HSE06 predicts that zirconium at the hafnium position next to carbon at the oxygen position in hafnium oxide HfO2 (#29) (charge +1, spin 1/2, on the O site with 4 Hf at a mean 2.18 Å, about C1 symmetry, nucleus: Hf with 7 O at 2.03 to 2.25 Å, 4.51 Å from the atom with the most spin) (remark: the electron may be partly the host's own; the isotropic part lacks core polarization) has a principal component of A(¹⁷⁷Hf) with the smallest absolute value of 11.0 MHz, a ¹⁷⁷Hf principal hyperfine coupling constant (middle by magnitude) of 11.1 MHz and a largest-magnitude principal value of the ¹⁷⁷Hf hyperfine tensor of 14.1 MHz.